Formula	Symmetry	Case	Functional	Remark	Result
amorphous Al2O3/amorphous InGaZn4O7 heterostructure	-	O atom (bonded to 1 Ga at 1.82 Å, 1 Zn at 1.87 Å and 1 In at 2.11 Å; 3.9 Å from the defect's centre; 4.3 Å into the amorphous InGaZn4O7 from the interface) at C on O's site with added H (charge -1; 1.6 Å into the amorphous InGaZn4O7 from the interface) in a stack	r2SCAN ΔSCF on HSE06 geometries	atoms' shifts narrowly missed their lab check; one small model of the interface	EB − ⟨EB⟩ for O 1s (average taken inside the amorphous InGaZn4O7 without the defect) -0.46 eV
c-boron nitride	-	V_N–Be_B pair, charge +1, spin 1/2, about C3v symmetry, nucleus: B with 4 N at 1.55 to 1.61 Å, 2.4 Å from the atom with the most spin, mean of 3 alike	HSE06	in a test radical the isotropic part was over 25% off the all-electron value	¹¹B isotropic HFCC 4.09 MHz; ¹¹B anisotropic hyperfine constant b (A∥ = a + 2b) 0.82 MHz
anatase titanium(IV) oxide	I4_1/amd	Mn_Ti, charge -1, spin 2, about D2d symmetry, nucleus: O with 1 Mn at 1.90 Å and 2 Ti at 1.95 Å, 1.9 Å from the atom with the most spin, mean of 2 alike	r2SCAN on HSE06 geometries	-	¹⁷O NQCC 2.47 MHz; local spin population from Voronoi analysis 0.000 electrons
α-cristobalite SiO2(101) with a single-silanol density of 4.9 nm⁻²	-	band of the torsion of OH bonded to Si (2 modes per cell) at the reacting site before the step O-HfCl3* + glycol → O-HfCl2(OCH2CH2OH)* + HCl (earlier: HfCl4 binds at O-H and loses Cl as HCl), 1.6 nm² surface cell	PBEsol	such values missed their lab check in r2SCAN+rVV10; less sure, as it couples to atoms that were held	intensity-weighted average harmonic wavenumber 544 cm⁻¹
magnesium monoxide (MgO)	-	Ti_Mg–B_Mg pair, charge +1, spin 1, about C1 symmetry, nucleus: B with 3 O at 1.39 to 1.40 Å and 3 Mg at 2.40 to 2.46 Å, part of the defect, 3.13 Å from the atom with the most spin	PBEsol on HSE06 geometries	-	¹¹B isotropic HFCC 16.4 MHz; ¹¹B anisotropic hyperfine constant b (A∥ = a + 2b) 0.95 MHz; boron-11 quadrupole coupling constant (QCC) 3.04 MHz; local spin population from Voronoi analysis 0.033 electrons
periodic (111) heterostructure of alternating SrZrO3 and BaZrO3 perovskite layers	-	stress-free P-1 phase, 2/2 cation-plane repeat, referred to the pseudocubic cell with a ≤ b ≤ c	r2SCAN+rVV10	this method missed its lab check	frequency of the a-polarised soft phonon 131 cm⁻¹; soft phonon frequency for polarization along b 76 cm⁻¹; soft-mode wavenumber along c 76 cm⁻¹; fractional soft-mode contribution to ε_ion along a 0.24; relative weight of the soft mode in the phonon part of the permittivity (E ∥ b) 0.19; relative contribution of the soft mode to the lattice dielectric constant along c 0.17
Si(100)-(2×1) slab fully Cl-capped at the dimers, one Cl per dimer atom	-	etch step Cl(g) → Cl (on its neighbour Si), with the surface's Si-Si parted (the first reaction of Cl• near the Si-Si dimer bond of (*O)(*Si)(*SiCl)SiCl; O inserted in one of its back bonds), 1.18 nm² supercell	r2SCAN+rVV10	not checked against measurements; without the halogen atom's spin-orbit coupling	reaction energy from the separated reactants to the product -1.51 eV
cyclo[C(CH2O)CHCHCHCH]* + O* → cyclo[C(CHO)CHCHCHCH]* + OH* on Pt(111)	-	-	RPBE//rev-vdW-DF2	-	E_act vs. separately adsorbed reactants 1.19 eV
amorphous 1:1:2 indium-gallium-zinc oxide	-	O atom (bonded to 4 Zn; 3.32 Å from the defect) at interstitial H (charge -1; as a hydroxyl; nearest metals Zn at 2.5 Å, Ga at 2.5 Å, Zn at 2.6 Å, Ga at 2.7 Å and Zn at 2.8 Å)	LAK on r2SCAN geometries	such values missed their lab check; a learned potential made the glass; metals trap two of the electrons, and in HSE06 such forms are almost never as stable as charge +1; includes a lasting rearrangement of the glass	¹⁷O quadrupolar coupling constant C_Q 2.92 MHz
ferroelectric lithium metatantalate	R3c	Fe_Ta	r2SCAN with HSE06 band edges	less sure for a partly filled d or f shell; a charge may not be stable; the host's gap is unsure; this method missed its lab check	(+/2+) double donor level above the valence band 1.00 eV; (+/2+) double donor level below the conduction band 4.44 eV; (0/+) donor level above the valence band 1.03 eV; (0/+) donor level below the conduction band 4.41 eV
atomic hydrogen bound to Mo(110) in the presence of 1.7 preadsorbed acac ligands per nm²	-	1.75 nm² cell, acac: acetylacetonate	rev-vdW-DF2	the search may have missed a lower arrangement of the layer	Bader net charge Q_ads -0.47 e; work-function difference between the surface with and without the adsorbate -0.07 eV; highest unscaled harmonic adsorbate frequency ω_max 1136 cm⁻¹
amorphous In-Zn oxide (In:Zn = 1:1)	-	O atom (bonded to 3 In and 1 Zn at 1.97 to 2.22 Å), defect-free, quenched sample 7	HSE06 on r2SCAN geometries	such values missed their lab check; a learned potential made the glass	¹⁷O quadrupolar coupling constant C_Q -2.59 MHz
bare Co(0001) slab	-	Cl atom (bonded to 3 Co of the surface; one of 2 alike) of the adsorbed product of the step TiCl3* → TiCl2* + Cl* (earlier: TiCl4 dissociates at its bond to Cl), surface coverage 1.19 nm⁻²	RPBE ΔSCF on r2SCAN+rVV10 geometries	not checked against measurements; the product may have lower forms	Cl 2p3/2 BE shift (after adding the work function of the surface without adsorbates, reference: Cl attached to Ti in TiCl4 vapor) -2.49 eV
amorphous In-Zn oxide (In:Zn = 5:1)	-	O atom (bonded to 3 In and 1 Zn; 2.92 Å from the defect) at an O vacancy with one H 2.8 Å away (charge -1; as H on metal; the missing O was bonded to 2 In and 1 Zn; the metals nearest to the vacant site are In at 1.8 Å, Zn at 1.9 Å, In at 2.5 Å, Zn at 2.7 Å and In at 3.6 Å)	HSE06 on r2SCAN geometries	such values missed their lab check; a learned potential made the glass; it may ionize in a larger cell; metals trap two of the electrons, and in HSE06 such forms are almost never as stable as charge +1	¹⁷O quadrupolar coupling constant C_Q -2.70 MHz
H3O⁺-mediated In–O bond hydrolysis in InF2(H2O)–OIn(OH)2(H2O) (In2O3 cluster model) in aqueous solution	-	3 extra explicit H2O, [etchant] = 1 M, hydrolysis pathway	r2SCAN-D4/SMD//B3LYP-D4	this method missed its lab check; includes the metal's uptake of water; the metal may hold too few waters; forms with a further bridge, which can be much lower, were left out	G(TS) − ΣG(isolated reactants) for In–O bond cleavage at 25 °C -65.4 kJ/mol; Gibbs free energy of the product complex relative to the separated reactants at 25 °C -85.7 kJ/mol
barium metatitanate (BaTiO3)	P4mm	(101) cleavage, tetragonal perovskite structure, fracture between layers 0.05 Å apart, O on both new surfaces	HSE06 on r2SCAN geometries	not checked against measurements; in r2SCAN the structure is unstable, or nearly so, even before it's strained; may depend on the slab's thickness	Griffith work of fracture after relaxation in a 1×1 in-plane cell (both fracture surfaces together) 2.30 J m-2